Simulation summary

tetragonal BaNiSnGe2 (barium nickel tin germanide) in I4mm, No. 107, Ag substituting for Ni, 1/5 substitution
functional: BEEF-vdW
substitution energy: 0.27 eV

orthorhombic Ti-Nb compound Ti3Nb13 in Amm2, No. 38, Ta substituting for Nb (site 3 of 7), 1/26 substitution
functional: r²SCAN
substitution energy: 0.03 eV

hexagonal Ca-Cu-Ga compound CaCu2Ga3 in P6/mmm, No. 191, Pd substituting for Cu, 1/12 substitution
functional: GGA-PBEsol
substitution energy: -1.03 eV

cubic Fe13Ge3 (iron germanide) in Pm-3m, No. 221, Bi substituting for Ge, 1/6 substitution
functional: r²SCAN
substitution energy: 2.36 eV

perovskite-type cadmium metagermanate, Si substituting for Ge, 1/8 substitution
functional: r²SCAN
substitution energy: -2.60 eV

rhombohedral Mg-Hf-Pt compound Mg2Hf2Pt3 in R3m, No. 160, Cd substituting for Mg (13-fold site), 1/8 substitution
functional: r2SCAN+SOC
remark: doubtful: it includes the strain energy of another functional's geometry
substitution energy: 0.81 eV

monoclinic Np-Ni compound NpNi2 in C2/m, No. 12, La substituting for Np, 1/12 substitution
functional: LDA
remark: doubtful: it includes the strain energy of another functional's geometry
substitution energy: -0.51 eV

TaMo3CN3 in P3m1, Cl substituting for C, 1 in 4
functional: r²SCAN
substitution energy: 3.58 eV

trigonal Au-In-Sn compound Au3In4Sn2 in P3m1, No. 156, Mg substituting for Sn (site 1 of 2), 1/8 substitution
functional: GGA-PBEsol
remark: doubtful
substitution energy: -0.75 eV

monoclinic Ge7C5 in Cm, No. 8, Mn substituting for Ge (site 5 of 7), 1/21 substitution
functional: GGA-PBEsol
remark: doubtful
substitution energy: 0.35 eV

La6BiSb3Te2 in P-1, Y substituting for La (next to 1 Bi, 3 Sb and 2 Te), 1 in 18
functional: WC
remark: doubtful: it includes the strain energy of another functional's geometry
substitution energy: 0.27 eV

A15 V3Au in Pm-3n, As substituting for Au, 1 in 8
functional: LDA
remark: doubtful: it includes the strain energy of another functional's geometry
substitution energy: -1.85 eV